crystal  symmetry  functional  result
K2HgTe2  I-42d  r2SCAN+rVV10  D_calc 4.89 g cm⁻³; formation energy ΔEcp relative to the most competing phases -24 meV per atom; cohesive energy (E_coh) 2.40 eV atom⁻¹
trigonal SnOS  P-3  r2SCAN+rVV10  cell volume per atom 18 Å3/atom